First-principles data

the gas-phase ion-pair formation e⁻ + nBuSH → CH3CH2CH2CH2S⁺ (rearranged) + H⁻ + e⁻ (parent molecule: 1-butanethiol) was studied in r²SCAN-D4//ωB97X-D3(BJ) (remark: not checked against measurements), where its Eth (thermochemical, 0 K) equals 9.03 eV.
the gas-phase dissociative electron attachment e⁻ + FeBr(CO) → Fe(CO) + Br⁻ was studied in ωB97M-V//ωB97X-D3(BJ) (remark: not checked against measurements; a ground state's spin is unsure), where its Eth (thermochemical, 0 K) equals 1.13 eV.
Within CCSD(T)//ωB97X-D3(BJ), the gas-phase dissociative electron attachment e⁻ + NbO(NH2)3 → Nb(NH2)3 + O⁻ (remark: not checked against measurements; some of this molecule's thresholds have a large triples correction; a structure keeps a stray imaginary mode) is found to have an Eth (thermochemical, 0 K) of 6.68 eV.
the gas-phase dissociative ionization e⁻ + Y(SMe)3 → Y(SMe)2 + SMe⁺ + 2 e⁻ was studied in ωB97M-V//ωB97X-D3(BJ) (remark: not checked against measurements), where its Eth (thermochemical, 0 K) equals 13.07 eV.
Within PBE0-D3(BJ)//ωB97X-D3(BJ), e + NbCl5(CO) → Cl + NbCl4(CO)+ + 2e (dissociative ionization, gas phase) (remark: not checked against measurements) is found to have an Eth (thermochemical, 0 K) of 10.62 eV.
Within ωB97M-V//ωB97X-D3(BJ), e + SnCl3(NSi2H6) → Cl + SnCl2(NSi2H6)+ + 2e (dissociative ionization, gas phase) (remark: not checked against measurements) is found to have an Eth (thermochemical, 0 K) of 11.55 eV.
Within CCSD(T)//ωB97X-D3(BJ), the gas-phase dissociative electron attachment e⁻ + GeF2Cl2 → GeFCl2⁻ + F (remark: not checked against measurements) is found to have an Eth (thermochemical, 0 K) of 1.47 eV.
Within r²SCAN-D4//ωB97X-D3(BJ), the gas-phase ion-pair formation e⁻ + Ti(OMe)4(OH2) → Ti(OMe)3(OH2)⁺ + OCH3⁻ + e⁻ (remark: not checked against measurements) is found to have an Eth (thermochemical, 0 K) of 7.67 eV.
dissociative electron attachment to gas-phase HfCl3 yielding Cl⁻ and HfCl2 was studied in CCSD(T)//ωB97X-D3(BJ) (remark: not checked against measurements; spin-contaminated), where its Eth (thermochemical, 0 K) equals 1.57 eV.
Within PBE0-D3(BJ)//ωB97X-D3(BJ), the gas-phase ion-pair formation e⁻ + MoCpH → MoCp⁺ + H⁻ + e⁻ (remark: not checked against measurements; a ground state's spin is unsure) is found to have an Eth (thermochemical, 0 K) of 8.20 eV.
neutral pyridine loss from gaseous GaBr3(py) upon electron attachment to give GaBr3⁻ (py: pyridine) was studied in B2GP-PLYP-D3(BJ)//ωB97X-D3(BJ) (remark: not checked against measurements), where its Eth (thermochemical, 0 K) equals -0.47 eV.
the gas-phase ion-pair formation e⁻ + CHFCl2 → CFCl2⁺ + H⁻ + e⁻ was studied in ωB97M-V//ωB97X-D3(BJ) (remark: not checked against measurements), where its Eth (thermochemical, 0 K) equals 11.46 eV.
the gas-phase ion-pair formation e⁻ + AlHEt2 → AlEt2⁺ + H⁻ + e⁻ was studied in PBE0-D3(BJ)//ωB97X-D3(BJ) (remark: not checked against measurements), where its Eth (thermochemical, 0 K) equals 8.88 eV.
the gas-phase dissociative ionization e⁻ + Cu(nacnac)(PH3) → Cu(nacnac)⁺ + PH3 + 2 e⁻ (nacnac: N,N'-dimethyl-2,4-pentanediiminato) was studied in ωB97M-V//ωB97X-D3(BJ) (remark: not checked against measurements), where its Eth (thermochemical, 0 K) equals 7.68 eV.
Within B2GP-PLYP-D3(BJ)//ωB97X-D3(BJ), the gas-phase electron-impact dissociative ionization MoBr2(CO)4 + e⁻ → Br⁺ + MoBr(CO)4 + 2e⁻ (remark: not checked against measurements) is found to have an Eth (thermochemical, 0 K) of 14.15 eV.
Within CCSD(T)//ωB97X-D3(BJ), the electron-induced heterolytic cleavage SiHFCl2 → SiHCl2⁺ + F⁻ in the gas phase (remark: not checked against measurements) is found to have an Eth (thermochemical, 0 K) of 11.13 eV.
Within CCSD(T)//ωB97X-D3(BJ), e + AsFBr → Br + AsF+ + 2e (dissociative ionization, gas phase) (remark: not checked against measurements) is found to have an Eth (thermochemical, 0 K) of 11.96 eV.
Within r²SCAN-D4//ωB97X-D3(BJ), dissociative electron attachment to gas-phase InClBr2 yielding Cl⁻ and InBr2 (remark: not checked against measurements) is found to have an Eth (thermochemical, 0 K) of 0.00 eV.
Within B2GP-PLYP-D3(BJ)//ωB97X-D3(BJ), the electron-induced heterolytic cleavage TiCl3I → TiCl3⁺ + I⁻ in the gas phase (remark: not checked against measurements) is found to have an Eth (thermochemical, 0 K) of 8.56 eV.
the gas-phase ion-pair formation e⁻ + SiBr(OMe) → SiBr⁺ + OCH3⁻ + e⁻ was studied in B2GP-PLYP-D3(BJ)//ωB97X-D3(BJ) (remark: not checked against measurements), where its Eth (thermochemical, 0 K) equals 10.48 eV.
the gas-phase dissociative ionization e⁻ + BMe(OiPr) → B(OiPr) + CH3⁺ + 2 e⁻ was studied in CCSD(T)//ωB97X-D3(BJ) (remark: not checked against measurements), where its Eth (thermochemical, 0 K) equals 12.09 eV.
Within PBE0-D3(BJ)//ωB97X-D3(BJ), the gas-phase dissociative ionization e⁻ + Zr(SiMe3)Cl3 → ZrCl3⁺ + SiMe3 + 2 e⁻ (remark: not checked against measurements) is found to have an Eth (thermochemical, 0 K) of 10.18 eV.
Within PBE0-D3(BJ)//ωB97X-D3(BJ), the gas-phase dissociative electron attachment e⁻ + FeCpCl(CO) → FeCl(CO) + Cp⁻ (remark: not checked against measurements; a ground state's spin is unsure) is found to have an Eth (thermochemical, 0 K) of 0.64 eV.
the gas-phase dissociative electron attachment e⁻ + InMe(OtBu) → In(OtBu) + CH3⁻ was studied in PBE0-D3(BJ)//ωB97X-D3(BJ) (remark: not checked against measurements), where its Eth (thermochemical, 0 K) equals 0.76 eV.
Within PBE0-D3(BJ)//ωB97X-D3(BJ), e + CrOF2 → F + CrOF+ + 2e (dissociative ionization, gas phase) (remark: not checked against measurements) is found to have an Eth (thermochemical, 0 K) of 14.23 eV.
the gas-phase dissociative electron attachment e⁻ + Zr(NHMe)4 → Zr(NHMe)3 + NHMe⁻ was studied in B2GP-PLYP-D3(BJ)//ωB97X-D3(BJ) (remark: not checked against measurements), where its Eth (thermochemical, 0 K) equals 3.62 eV.
the gas-phase electron-impact dissociative ionization Pd(CO)4 + e⁻ → CO⁺ + Pd(CO)3 + 2e⁻ was studied in r²SCAN-D4//ωB97X-D3(BJ) (remark: not checked against measurements), where its Eth (thermochemical, 0 K) equals 14.43 eV.
Within B2GP-PLYP-D3(BJ)//ωB97X-D3(BJ), the gas-phase dissociative ionization e⁻ + InMe2(tBu) → InMe(tBu)⁺ + CH3 + 2 e⁻ (remark: not checked against measurements) is found to have an Eth (thermochemical, 0 K) of 8.17 eV.
Within CCSD(T)//ωB97X-D3(BJ), the electron-induced heterolytic cleavage MoO2Cl → MoO2⁺ + Cl⁻ in the gas phase (remark: not checked against measurements; some of this molecule's thresholds have a large triples correction) is found to have an Eth (thermochemical, 0 K) of 9.54 eV.
the gas-phase dissociative electron attachment e⁻ + MoCpCl2 → MoCpCl + Cl⁻ was studied in PBE0-D3(BJ)//ωB97X-D3(BJ) (remark: not checked against measurements), where its Eth (thermochemical, 0 K) equals 0.39 eV.
Within ωB97M-V//ωB97X-D3(BJ), e + SiHFI → F + SiHI+ + 2e (dissociative ionization, gas phase) (remark: not checked against measurements) is found to have an Eth (thermochemical, 0 K) of 13.73 eV.
the gas-phase dissociative ionization e⁻ + Ge2 → Ge⁺ + Ge + 2 e⁻ (parent molecule: digermanium) was studied in r²SCAN-D4//ωB97X-D3(BJ) (remark: not checked against measurements; an atom's spin-orbit lowering may be too small), where its Eth (thermochemical, 0 K) equals 10.91 eV.